r²SCAN+rVV10 predicts that the reaction ZrBr* + 3 F* → Zr vacancy + ZrF3Br(g) at a top Zr atom (originally bonded to 6 F) on non-crystalline ZrF₄ (1.39 nm² surface cell) (remark: not checked against measurements; one site of one small amorphous model) has a desorption energy of the etch product of 2.91 eV. ωB97M-V//r²SCAN+rVV10 predicts that the reaction ZrH2* + 2 F* → Zr vacancy + ZrH2F2(g) at a top Zr atom (originally bonded to 6 F; already out on the surface, 6.4 Å from its lattice site) on fluorinated (-111) surface of monoclinic ZrO₂ with 18.0 F atoms per nm² (with surface reconstruction, 1.33 nm² surface cell) (remark: not checked against measurements; includes a rearrangement of the surface; the surface has many rebuilt forms, and lower ones may exist; the surface is metastable, as it has a lower form) has a desorption energy of the etch product of 2.98 eV. HSE06-D3(BJ)//r²SCAN+rVV10 gives the reaction HfH4* → Hf vacancy + HfH4(g) at a top Hf atom (originally bonded to 6 F) on HfF₄(-111) facet (1.78 nm² surface cell) (remark: not checked against measurements) a desorption energy of the etch product of 4.04 eV. ωB97M-V//r²SCAN+rVV10 predicts that the reaction Mn(CH3CN)2* + 2 Cl* → Mn vacancy + MnCl2(CH3CN)2(g) at a top Mn atom (originally bonded to 5 Cl) on MnCl₂(10-14) facet (1.58 nm² surface cell) (remark: not checked against measurements; a state may be metastable) has a desorption energy of the etch product of 2.99 eV. r²SCAN+rVV10 gives the reaction Al(dmae)* + 2 F* → Al vacancy + AlF2(dmae)(g) (dmae = 2-dimethylaminoethoxide) at a top Al atom (originally bonded to 3 F and 3 O) on fluorinated α-Al₂O₃(0001) with 10.2×10¹⁴ F/cm² (with surface reconstruction, 1.37 nm² surface cell) (remark: not checked against measurements; the surface has many rebuilt forms, and lower ones may exist) a desorption energy of the etch product of 6.14 eV. HSE06-D3(BJ)//r²SCAN+rVV10 predicts that the reaction La(CH3COO)2* + Cl* → La vacancy + LaCl(CH3COO)2(g) at a top La atom (originally bonded to 8 Cl) on LaCl₃(10-10) facet (1.96 nm² surface cell) (remark: not checked against measurements) has a desorption energy of the etch product of 5.17 eV. RPBE//r²SCAN+rVV10 gives the reaction Sn(HCOO)3* + F* → Sn vacancy + SnF(HCOO)3(g) at a top Sn atom (originally bonded to 6 F) on SnF₄(001) facet (1.65 nm² surface cell) (remark: not checked against measurements) a desorption energy of the etch product of 0.28 eV. rev-vdW-DF2//r²SCAN+rVV10 gives the reaction Y(NMe2)2* + F* → Y vacancy + YF(NMe2)2(g) at a top Y atom (originally bonded to 3 O and 3 F) on F-terminated bixbyite Y₂O₃(111) (3.1 F nm⁻²) (1.94 nm² surface cell) (remark: not checked against measurements; a state may be metastable) a desorption energy of the etch product of 6.52 eV. RPBE//r²SCAN+rVV10 gives the reaction MgCl2(PEt3)* + 2 H* (on O) → Mg vacancy holding 2 H + MgCl2(PEt3)(g) at a top Mg atom (originally bonded to 5 O) on (100)-oriented MgO with a clean surface (1.41 nm² surface cell) (remark: not checked against measurements; a state may be metastable) a desorption energy of the etch product of 0.89 eV. HSE06-D3(BJ)//r²SCAN+rVV10 predicts that the reaction Pd(hfac)2* → Pd vacancy + Pd(hfac)2(g) at a top Pd atom (originally bonded to 4 Cl) on (110) facet of α-PdCl₂ (1.55 nm² surface cell) (remark: not checked against measurements; a state may be metastable) has a desorption energy of the etch product of 1.96 eV. r²SCAN+rVV10 predicts that the reaction Cr(hfac)3* → Cr vacancy + Cr(hfac)3(g) at a top Cr atom (originally bonded to 5 F) on fivefold site on the (01-12) surface of CrF₃ (1.27 nm² surface cell) (remark: not checked against measurements; a state may be metastable; crowded by its periodic images; includes a rearrangement of the surface) has a desorption energy of the etch product of 3.38 eV. HSE06-D3(BJ)//r²SCAN+rVV10 gives the reaction Fe* + 3 F* → Fe vacancy + FeF3(g) at a top Fe atom (originally bonded to 5 F) on FeF3(01-12) at its fivefold site (1.33 nm² cell) (remark: not checked against measurements) a desorption energy of the etch product of 4.42 eV.